DFT results

| formula | symmetry | theory | remark | excess enthalpy over a mechanical mixture of P42/mnm IrO2 and P42/mnm WO2 [meV atom⁻¹] |
|---|---|---|---|---|
| iridium tungsten oxide Ir3WO8 | Immm | vdW-DF-cx | doubtful: it includes the strain energy of another functional's geometry | -5.741 |